compound  symmetry  system  method  remark  N(E) within ~0.2 eV of E_F [states/eV per atom]
Au1 Bi1(10-10) surface  No. 194  7.9 Å film  HSEsol  doubtful  0.241